Computed values

- CoPt₂Ni in #47: GGA-PBEsol total magnetic moment per atom 0.80 Bohr magnetons per atom
- CoPt2Ni2 in R3m: GGA-PBE total magnetic moment per atom 0.75 Bohr magnetons per atom